{"formula": "gas-phase reaction TeMe(NHtBu) → TeMe + NHtBu", "xc": "ωB97M(2)//PBE0-D3(BJ)", "remark": "not checked against measurements; spin-orbit coupling is treated only roughly", "bond dissociation enthalpy at 298 K [kJ mol⁻¹]": 208.6}
{"formula": "aqueous conversion of [MoO3(C6H4NO2)(H2O)]⁻ (distorted octahedral, singlet, ligand bound by 1 carboxyl O and 1 ring N) to [MoO3(C6H4NO2)]⁻ (trigonal bipyramidal, singlet, ligand bound by 1 carboxyl O and 1 ring N)", "case": "balanced by liquid water; ligand, in any protonation state: picolinate", "xc": "r²SCAN-D4/SMD//B3LYP-D4 with no outer waters", "remark": "not checked against measurements", "standard Gibbs energy change (ΔG°, 25 °C) [kJ mol⁻¹]": -2.9}
{"formula": "aqueous-phase Si–O bond scission by HF + H3O⁺ in the SiO2 model cluster SiF3-OSi(OH)F2", "case": "extra explicit H2O: 3, etchant: 1 mol/L, preassociated, mechanism: associative", "xc": "ωB97M-V/SMD//B3LYP-D4", "remark": "this method missed its lab check", "ΔE(IM3, adduct) relative to separated reactants [kJ mol⁻¹]": -58.6, "E_elec rel. to isolated reactants (TS4, Si-O breaking) [kJ mol⁻¹]": -50.3, "ΔE_elec of the product complex vs. separated reactants [kJ mol⁻¹]": -50.0}
{"formula": "gas-phase ion-pair formation e⁻ + SiH3(OMe) → SiH2(OMe)⁺ + H⁻ + e⁻", "xc": "ωB97M-V//ωB97X-D3(BJ)", "remark": "not checked against measurements", "thermochemical reaction threshold ΔE(0 K) [eV]": 10.07}
{"formula": "amorphous indium gallium zinc oxide with an atomic ratio of In:Ga:Zn = 1:3:6", "case": "O atom (bonded to 1 In and 2 Ga; 3.32 Å from the defect) at interstitial H (charge +1; as a hydroxyl; nearest metals Ga at 2.3 Å, Zn at 2.5 Å, In at 2.6 Å, In at 2.9 Å and Ga at 2.9 Å)", "xc": "HSE06 on r²SCAN geometries", "remark": "such values missed their lab check; a learned potential made the glass", "¹⁷O quadrupolar coupling constant C_Q [MHz]": 5.40}
{"formula": "unpassivated silicon (100) in the p(2×2) tilted-dimer structure", "case": "Cl atom (bonded to Si, and to Si of the surface) of intact adsorbed SiMe2Cl2, at a coverage of 0.85/nm²", "xc": "r²SCAN ΔSCF on r²SCAN+rVV10 geometries", "remark": "not checked against measurements; at best metastable, as a reacted form is lower", "core-level Cl 2p3/2 binding-energy shift (relative to Cl bonded to Si in gaseous SiMe2Cl2) [eV]": -0.29, "initial-state part of the Cl 2p3/2 shift (relative to Cl bonded to Si in gaseous SiMe2Cl2) [eV]": 1.96, "final-state (screening) part of the Cl 2p3/2 shift (relative to Cl bonded to Si in gaseous SiMe2Cl2) [eV]": -2.25}
{"formula": "amorphous Si3N4", "case": "reaction Si-N + H2 → Si-H + H-N of one molecule with one Si-N bond, at the bond with the lowest transition state found", "xc": "r²SCAN+rVV10", "remark": "barely checked against measurements; a learned potential made the glass; probably about 0.2 eV too low, to judge by coupled cluster on molecules", "reaction barrier measured from the molecule's most stable state beside the bond [eV]": 0.65}
{"formula": "gaseous Y(MeCp)⁻", "case": "doublet, anion of: (methylcyclopentadienyl)yttrium", "xc": "ωB97X-D3(BJ)", "minimum center–ligand bond length r(Y–C) [Å]": 2.550, "center-to-ligand d_max(Y–C) [Å]": 2.677}